Computed values

GaZnAgS$_{3}$ (space group I$\bar{4}$2d, No. 122) by HSE06+D3 -> calculated E$_{g}$^dir 2.49 eV, bandgap calculated with spin–orbit coupling (SOC) 2.48 eV, density ρ 4.63 g/cm3, ΔE vs. competing phases 15 meV per atom